Computed values

bare Ru(0001), reaction Ru(tmm)(CO)3 → C7H5O3Ru* + H* (by C-H scission; Ru(tmm)(CO)3 = tricarbonyl(trimethylenemethane)ruthenium) at a full inhibitor layer of imidazole (bound by imidazole → C3H3N2* + ½ H2; 4.4 per nm²), less one molecule per cell,, 1.57 nm² cell
functional: rev-vdW-DF2//r2SCAN+rVV10
remark: not checked against measurements; the top may be a constrained point on the way into the layer
TS energy relative to separated reactants: 0.11 eV
activation barrier from the adsorbed state: 0.75 eV
ΔE$_{TS}$, inhibited minus uninhibited surface, each at its best site: 3.14 eV